{"formula": "Al6WO12", "sg": "R-3", "xc": "HSE06 hybrid DFT", "calculated lowest direct band-gap energy E_dir [eV]": 4.283}
{"formula": "ordered Ga0.2Al0.8As", "sg": "I-4m2", "xc": "DFT (PBEsol)", "E_form [eV per atom]": -0.41}
{"formula": "TaNb5Ir2", "sg": "I4/mmm", "xc": "DFT (PBEsol)", "volume per atom [Å3/atom]": 16.7}
{"formula": "CrRh", "sg": "Pmma", "xc": "r2SCAN meta-GGA", "remark": "without LO-TO splitting", "highest optical phonon frequency at Γ [cm-1]": 259}
{"formula": "α-CdSO4", "sg": "Pmn21", "case": "at 8 GPa", "xc": "M06-SX", "calculated lowest direct band-gap energy E_dir [eV]": 6.739}
{"formula": "Nb2W5", "sg": "R-3m", "case": "(0001) biaxial strain, ε = +1%", "xc": "r²SCAN+SOC", "mean density of states in a window of roughly ±0.2 eV centred on EF [states/eV per atom]": 0.369, "strain energy [meV/atom]": 4.361, "average in-plane stress (tensile positive) [GPa]": 4.282}
{"formula": "In3Ga2AlSb6", "sg": "C222", "xc": "DFT (PBEsol)", "G_VRH [GPa]": 24.42, "aggregate Young's modulus Y (VRH) [GPa]": 62.39, "VRH Poisson's ratio": 0.277, "HV (empirical estimate) [GPa]": 3.687, "polycrystalline P-wave velocity [km s⁻¹]": 3.819, "transverse sound velocity vt of the polycrystalline aggregate [km s⁻¹]": 2.120}
{"formula": "MgZnCd2Te4", "sg": "Cm", "xc": "r2SCAN meta-GGA", "shortest Cd nearest-neighbour distance [Å]": 2.818, "longest Cd bond length in the first coordination shell [Å]": 2.854}
{"formula": "BaPtIn5", "sg": "P4/mmm", "xc": "DFT (PBEsol)", "unit-cell edge length a [Å]": 4.784, "cell parameter along the c axis [Å]": 7.779, "density ρ [g/cm^3]": 8.454, "average distance from each atom to its closest neighbor [Å]": 2.981}
{"formula": "GeSbTe3", "sg": "P2_1/m", "xc": "rVV10", "lowest q = 0 optical phonon frequency ν_opt (minus sign if imaginary) [cm-1]": 33.08}
{"formula": "Zn2Pb3S3Se2", "sg": "R-3m", "xc": "HISS", "electron effective mass m* [m₀]": 0.22}
{"formula": "VSnS2Se2", "sg": "P-3m1", "case": "(0001) biaxial strain, ε = -1%", "xc": "PBEsol+DMFT", "calculated band gap [eV]": 0.00}